compound, symmetry, system, functional, result
Cu2CoCl4, I-42m, -, r²SCAN+U, volume per atom 21.5 Å3/atom
BePO3F, R3, start: r²SCAN, G₀W₀@r²SCAN, "min. Eg^dir (G0W0, r2SCAN start) 10.83 eV; difference between the direct and fundamental band gaps (G0W0 from r2SCAN) 0.17 eV"
SrZn2As2, I4/mmm, -, hybrid DFT (HSE06), calculated Eg^dir 1.18 eV
URu2Sn, Fm-3m, -, DFT-PBE, volume per atom 18.4 Å3/atom